{"formula": "a-SiO₂ slab with 4.1 surface OH per nm²", "case": "reaction O-H* + Mo(cht)(CO)3 → O-Mo(CO)3(cht·H)* (Mo(cht)(CO)3 = tricarbonyl(cycloheptatriene)molybdenum) at a full inhibitor layer of acetic acid (bound by AcOH + OH* → C2H3O2* + H2O; 3.4 per nm²), 1.45 nm² supercell", "xc": "ωB97M-V//r2SCAN+rVV10", "remark": "not checked against measurements; one patch of a glass that a learned potential made; the slab has a lower form", "transition-state energy (relative to the separated reactants) [eV]": 1.17, "activation barrier (from the adsorbed state) [eV]": 1.97, "shift of the transition-state energy by the inhibitor (inhibited less uninhibited surface, each at its best site) [eV]": 1.14, "reaction energy (from the separated reactants to the adsorbed products) [eV]": 0.56}
{"formula": "W(110) (clean surface)", "case": "reaction Hf(OtBu)4 → Hf(OtBu)3* + OtBu* (Hf(OtBu)4 = tetrakis(tert-butoxo)hafnium) at a full inhibitor layer of acetic acid (bound by AcOH → C2H3O2* + ½ H2; 7.4 per nm²), less one molecule per cell,, 1.48 nm² supercell", "xc": "rev-vdW-DF2//r2SCAN+rVV10", "remark": "not checked against measurements; from a constrained structure, not a true saddle; the inhibitors move aside, over an unknown barrier", "transition-state energy (relative to the separated reactants) [eV]": 5.43, "activation barrier (from the adsorbed state) [eV]": 5.94, "shift of the transition-state energy by the inhibitor (inhibited less uninhibited surface, each at its best site) [eV]": 7.66}
{"formula": "amorphous Al2O3 with 7.2 OH per nm²", "case": "reaction O-H* + Mo(MeCp)(CO)2(NO) → O-Mo(CO)2(NO)* + MeCpH (Mo(MeCp)(CO)2(NO) = dicarbonyl(methylcyclopentadienyl)(nitrosyl)molybdenum) at a full inhibitor layer of acetic acid (bound by AcOH + OH* → C2H3O2* + H2O; 5.4 per nm²), less one molecule per cell,, 1.11 nm² cell", "xc": "r2SCAN+rVV10", "remark": "not checked against measurements; a higher saddle may lie on the way; an unconfirmed saddle; one patch of a glass that a learned potential made; the reference layer relaxed to a lower form; the slab has a lower form", "transition-state energy (relative to the separated reactants) [eV]": 1.95, "activation barrier (from the adsorbed state) [eV]": 2.84, "shift of the transition-state energy by the inhibitor (inhibited less uninhibited surface, each at its best site) [eV]": 1.77}
{"formula": "Ru(0001) (clean surface)", "case": "reaction Ru(C6H6)(chd) → Ru(chd)* + C6H6* (Ru(C6H6)(chd) = (benzene)(1,3-cyclohexadiene)ruthenium) at a full inhibitor layer of acetic acid (bound by AcOH → C2H3O2* + ½ H2; 7.6 per nm²), less one molecule per cell,, 1.57 nm² supercell", "xc": "optB88-vdW//r2SCAN+rVV10", "remark": "not checked against measurements; a structure isn't fully relaxed; a surface atom is drawn up, over an unknown barrier; from a constrained structure, not a true saddle; its electronic state is in doubt", "transition-state energy (relative to the separated reactants) [eV]": 6.04, "activation barrier (from the adsorbed state) [eV]": 6.71, "shift of the transition-state energy by the inhibitor (inhibited less uninhibited surface, each at its best site) [eV]": 8.43}